Computed values

cubic diamond (carbon), O-Al pair (O_{C}–Al_{C}), charge -1, Cs symmetry / RPBE at r²SCAN's lattice / interatomic distance d_O–C from the defect O, averaged over 2 adjacent C atoms: 1.404 Å